Calculated properties

At the r2SCAN on HSE06 geometries level, Si on C's site next to interstitial O in 4H-SiC (space group P63mc) (4H polytype, charge -1, spin 1/2, on the hexagonal site of C, about Cs symmetry, nucleus: C with 4 Si at 1.86 to 1.89 Å, 3.28 Å from the atom with the most spin) (remark: this charge is never the stable one; in a test radical the isotropic part was over 25% off the all-electron value) shows a carbon-13 contact hyperfine coupling of 31.6 MHz and a b(¹³C) (where A∥ = a + 2b) of 4.80 MHz. According to HSE06 hybrid DFT, a substitutional Pd impurity (PdC) in diamond (carbon) (charge -2, spin 1, about C3v symmetry, nucleus: C with 4 C at 1.47 to 1.56 Å, 2.66 Å from the atom with the most spin, mean of 3 alike) has a carbon-13 contact hyperfine coupling of -6.28 MHz, a b(¹³C) (where A∥ = a + 2b) of 0.46 MHz, a ∫(ρ↑ − ρ↓) dV over the atom's Voronoi cell of -0.004 electrons, a l = 0 projected spin population in the atom's PAW sphere of -0.002 electrons and an atomic p spin population ρ$_{p}$ (PAW sphere) of -0.009 electrons.